formula  space group  system  functional  computed minimum direct energy gap [eV]
monoclinic CdZn₃O₂S₂  C2  +1% biaxial strain parallel to (001)  r2SCAN+D4  1.348